Simulation summary

H/Si(001)-(2×1), reaction BCl3(g) + H* → BCl2* + HCl(g) (exchange with a surface group; the two bonds swap partners) at a surface Si atom, 2.36 nm² cell; transition-state theory on ωB97M-V//r²SCAN+rVV10 with a CCSD(T) cluster correction (remark: not checked against measurements); decadic logarithm of the rate per available site in 1/s, from the gas phase over the barrier, at 1 Torr and 400 °C: -8.5; decadic logarithm of the rate per available site in 1/s, from the gas phase over the barrier, at 1 Torr and 600 °C: -6.0; decadic logarithm of the rate per available site in 1/s, from the gas phase over the barrier, at 1 Torr and 800 °C: -4.3; decadic logarithm of the rate per available site in 1/s, from the gas phase over the barrier, at 1 Torr and 1000 °C: -3.2; common logarithm of the rate constant in s⁻¹ for the adsorbed reactant to cross the barrier at 400 °C: -0.1; common logarithm of the rate constant in s⁻¹ for the adsorbed reactant to cross the barrier at 600 °C: 2.7
α-quartz SiO2(0001) with 9.7 geminal silanols per nm², etch step (*O)2SiF(OH) + HCl(g) → (*O)2SiClF + H2O(g) (HCl replacing OH), 1.44 nm² cell; transition-state theory on HSE06-D3(BJ)//r²SCAN+rVV10 with a ωB97M-V cluster correction (remark: r2SCAN+rVV10 missed its lab check on barriers); log base 10 of the number of barrier crossings per second per open site from the gas at 25 °C and 1 Torr: -14.9; log base 10 of the number of barrier crossings per second per open site from the gas at 250 °C and 1 Torr: -7.7; log base 10 of the number of barrier crossings per second per open site from the gas at 600 °C and 1 Torr: -3.9; log10 of the rate constant in s⁻¹ for passage from the adsorbed state through the TS at 25 °C: -8.8; log10 of the rate constant in s⁻¹ for passage from the adsorbed state through the TS at 250 °C: 0.0
otherwise hydrogen-terminated Si(110) surface, reaction Si2H6(g) → SiH3* + SiH3* (dissociative adsorption) at two bonded surface atoms (bare Ge and bare Ge), 1.25 nm² cell; transition-state theory on rev-vdW-DF2//r²SCAN+rVV10 (remark: r2SCAN+rVV10 missed its lab check on barriers); decadic logarithm of the rate per available site in 1/s, from the gas phase over the barrier, at 1 Torr and 400 °C: -2.3; decadic logarithm of the rate per available site in 1/s, from the gas phase over the barrier, at 1 Torr and 600 °C: -1.4; decadic logarithm of the rate per available site in 1/s, from the gas phase over the barrier, at 1 Torr and 800 °C: -0.8; decadic logarithm of the rate per available site in 1/s, from the gas phase over the barrier, at 1 Torr and 1000 °C: -0.3; common logarithm of the rate constant in s⁻¹ for the adsorbed reactant to cross the barrier at 400 °C: 5.5; common logarithm of the rate constant in s⁻¹ for the adsorbed reactant to cross the barrier at 600 °C: 6.9
otherwise hydrogen-covered (0001) face of 4H-SiC with bilayer steps, reaction H(g) + CH3* → CH2* + H2(g) (abstraction by a radical) at a surface C atom at a step's edge, a neighbouring C bears H, 2.62 nm² cell; transition-state theory on rev-vdW-DF2//r²SCAN+rVV10 (remark: r2SCAN+rVV10 missed its lab check on barriers); decadic logarithm of the rate per available site in 1/s, from the gas phase over the barrier, at 1 Torr and 1100 °C: 5.4; decadic logarithm of the rate per available site in 1/s, from the gas phase over the barrier, at 1 Torr and 1350 °C: 5.4
β-Si3N4(0001) substrate with reactive-site densities of 6.0 NH2/nm² and 6.0 NH/nm², reaction N-WCl4* + NH3 → N-WCl3(NH2)* + HCl (co-reactant's ligand exchange; following N-H* + WCl5 → N-WCl4* + HCl; the grafted W is bonded to one N of the surface; one surface proton has also moved), 1.50 nm² cell; transition-state theory on RPBE//r²SCAN+rVV10 (remark: r2SCAN+rVV10 missed its lab check on barriers; the products lie above the transition state); decadic logarithm of the rate per available site in 1/s, from the gas phase over the barrier, at 1 Torr and 100 °C: -7.1; decadic logarithm of the rate per available site in 1/s, from the gas phase over the barrier, at 1 Torr and 200 °C: -5.2; decadic logarithm of the rate per available site in 1/s, from the gas phase over the barrier, at 1 Torr and 300 °C: -4.0; decadic logarithm of the rate per available site in 1/s, from the gas phase over the barrier, at 1 Torr and 400 °C: -3.2; common logarithm of the rate constant in s⁻¹ for the adsorbed reactant to cross the barrier at 100 °C: -0.9; common logarithm of the rate constant in s⁻¹ for the adsorbed reactant to cross the barrier at 200 °C: 1.8
otherwise H-covered Ge(001)-2×1, reaction Ge2H6(g) → Ge2H5* + H* (dissociative adsorption) at the two atoms of one dimer (bare Ge and bare Ge), 2.56 nm² cell; transition-state theory on HSE06-D3(BJ)//r²SCAN+rVV10 with a ωB97M-V cluster correction (remark: r2SCAN+rVV10 missed its lab check on barriers); decadic logarithm of the rate per available site in 1/s, from the gas phase over the barrier, at 1 Torr and 300 °C: 0.0; decadic logarithm of the rate per available site in 1/s, from the gas phase over the barrier, at 1 Torr and 400 °C: 0.2; decadic logarithm of the rate per available site in 1/s, from the gas phase over the barrier, at 1 Torr and 500 °C: 0.4; common logarithm of the rate constant in s⁻¹ for the adsorbed reactant to cross the barrier at 300 °C: 5.7; common logarithm of the rate constant in s⁻¹ for the adsorbed reactant to cross the barrier at 400 °C: 6.6; common logarithm of the rate constant in s⁻¹ for the adsorbed reactant to cross the barrier at 500 °C: 7.4